When Mn12Fe17 (I-43m) (transition: Curie) is calculated with r2SCAN, the energy of the spin-disordered state relative to the magnetically ordered state is 134 meV per spin, the retention of local moment size upon spin disordering is 96 % and the pressure change ΔP induced by magnetic disorder is -1.2 GPa.
When TaMn₂ (P6₃/mmc) (transition: Néel) is calculated with r2SCAN, the energy of the spin-disordered state relative to the magnetically ordered state is 110 meV per spin, the retention of local moment size upon spin disordering is 93 % and the pressure change ΔP induced by magnetic disorder is -2.7 GPa.
We ran r2SCAN on FeBeB (Pnma) (transition: Néel) and found that its energy of the spin-disordered state relative to the magnetically ordered state is 55 meV per spin, its retention of local moment size upon spin disordering is 99 % and its pressure change ΔP induced by magnetic disorder is 0.4 GPa.
We ran r2SCAN on GdNi₂B₂ (C2/c) (transition: Curie) and found that its energy of the spin-disordered state relative to the magnetically ordered state is 5 meV per spin, its retention of local moment size upon spin disordering is 100 % and its pressure change ΔP induced by magnetic disorder is 0.0 GPa.